Formula	Theory	Remark	Binding energy (positive if they attract) (between neutral defects) [eV]
Cl substituting for Se beside an empty Se site in the other Se sublayer of an unsupported 2H-WSe2 monolayer	rev-vdW-DF2	not checked against measurements	0.68
Nb on Mo's site beside O on S's site in free-standing monolayer 2H-MoS2	r²SCAN+rVV10	not checked against measurements	0.32